Cu2Sn3Pb (space group Pn-3m) was studied in SCAN+rVV10 (remark: doubtful: it includes the strain energy of another functional's geometry), where its formation enthalpy equals 0.09 eV/atom. VPt (space group P4/nmm, tetragonal) was studied in DFT (LDA), where its formation enthalpy equals -0.38 eV/atom. Within DFT (r2SCAN), CoPdNi4 (space group C2/m, monoclinic) is found to have a formation enthalpy of 0.04 eV/atom. Within DFT-PBEsol, CeAuOS (space group Cmme) is found to have a formation enthalpy of -1.92 eV/atom. CuFeCl3Br (space group P1, triclinic) was studied in PET-OMat-S (machine-learned potential), where its formation enthalpy equals -0.83 eV/atom. Within PET-OMAD-S (machine-learned potential), Mg6Rh2Pt (space group P-3m1) is found to have a formation enthalpy of -0.41 eV/atom. Within PET-OMat-S (machine-learned potential), MoZrVTe6 (space group Cm) (remark: doubtful: it includes the strain energy of another functional's geometry) is found to have a formation enthalpy of -0.42 eV/atom. Hf3Zr3CoSb2 (space group P-62m, hexagonal) was studied in hybrid DFT (HSE06), where its formation enthalpy equals -0.59 eV/atom. Within DFT-PBEsol, KCNSe (space group Pbcm, orthorhombic) is found to have a formation enthalpy of -0.29 eV/atom. Within DFT-PBEsol, SrPbW2O8 (space group I-4, tetragonal) is found to have a formation enthalpy of -2.33 eV/atom. Within hybrid DFT (HSE06), GeTe2 (space group I4/mcm, tetragonal) is found to have a formation enthalpy of 0.13 eV/atom. Within DFT (r2SCAN), Ni5SnP (space group P4/mmm, tetragonal) is found to have a formation enthalpy of -0.35 eV/atom. GaAl4N2P3 (space group R3m, rhombohedral) was studied in PET-MAD-S 1.6 (machine-learned potential), where its formation enthalpy equals -0.64 eV/atom. Ba2LaAu (space group Pmmn, orthorhombic) was studied in PET-OMat-S (machine-learned potential), where its formation enthalpy equals -0.28 eV/atom. YRu2GeP (space group I4mm, tetragonal) was studied in RPA@r2SCAN, where its formation enthalpy equals -0.90 eV/atom. ScInSeTe2 (space group R-3m, rhombohedral) (R-3m configuration, 0% heteroatomic pairs) was studied in r2SCAN+D3(BJ), where its formation enthalpy equals -0.99 eV/atom. Within DFT (LDA), RbB3S5 (space group P1, triclinic) (remark: doubtful: it includes the strain energy of another functional's geometry) is found to have a formation enthalpy of -0.71 eV/atom. Sc2In2GaN5 (space group R-3m, rhombohedral) was studied in r2SCAN+rVV10, where its formation enthalpy equals -0.93 eV/atom. V2Pb (space group I4/mmm) was studied in PET-OMat-S (machine-learned potential), where its formation enthalpy equals 0.29 eV/atom. Within optPBE-vdW, InAl2B2Sb4As (space group Imm2, orthorhombic) (remark: doubtful: it includes the strain energy of another functional's geometry) is found to have a formation enthalpy of 0.11 eV/atom. Within SevenNet-0 (machine-learned potential), Mn2AlZn (space group P4/mmm) is found to have a formation enthalpy of -0.10 eV/atom. Nb2MoWO10 (space group P-4m2, tetragonal) was studied in DFT (r2SCAN), where its formation enthalpy equals -2.48 eV/atom. Zn5In2S8 (space group I-4m2, tetragonal) was studied in PET-OMat-S+D3(BJ) (machine-learned potential), where its formation enthalpy equals -0.79 eV/atom. Within WC, CaPdSe2O6 (space group C2/c, monoclinic) (remark: doubtful: it includes the strain energy of another functional's geometry) is found to have a formation enthalpy of -1.07 eV/atom.